Simulation summary

Compound  Case  Method  Remark  Result
bare (0001) β-Si3N4  surface N atom (bonded to 2 Si, and to Si of the adsorbate; 0.2 Å below the adsorbate-free surface's top heavy atom) beside intact adsorbed SiH2(NEt2)2, surface coverage 0.67 nm⁻²  HSE06 ΔSCF on r2SCAN+rVV10 geometries  its lab check passed, but had no case like this; the surface is metastable, as it has a lower form; partly dissociated, with a bond stretched by over 18%; at best metastable, as a reacted form is lower  E_B(N 1s) (adsorbate-free surface E_vac = 0, calibrated to one experimental line) 403.16 eV; ΔE_B(N 1s) relative to the substrate line 0.50 eV
hydroxylated (-111) surface of monoclinic HfO2 (2.3 terminal OH/nm², 2.3 bridging OH/nm², 2.3 H2O/nm²)  N atom (in C6H18N3Sn; bonded to 2 C and Sn; accepting an H bond from O) of the adsorbed product of the step O-H* + Sn(NMe2)4 → O-Sn(NMe2)3* + HNMe2, surface coverage 0.76 nm⁻²  PBEsol ΔSCF on r2SCAN+rVV10 geometries  its lab check passed, but had no case like this; the product may have lower forms  E_B(N 1s) (adsorbate-free surface E_vac = 0, calibrated to one experimental line) 402.73 eV
clean (100) surface of TiN  surface N atom (bonded to 5 Ti, and to Si of the adsorbate; 0.1 Å above the adsorbate-free surface's top heavy atom) beside intact adsorbed SiH3Cl, surface coverage 0.86 nm⁻²  r2SCAN ΔSCF on r2SCAN+rVV10 geometries  its lab check passed, but had no case like this; at best metastable, as a reacted form is lower  N 1s core-level binding energy (CLBE, Fermi-level reference, aligned to one measured peak) 397.25 eV; ΔE_B(N 1s) relative to the substrate line 0.03 eV; initial-state component of the N 1s binding energy shift with respect to the substrate line -0.04 eV; core-hole screening contribution to the N 1s BE shift relative to the substrate signal 0.07 eV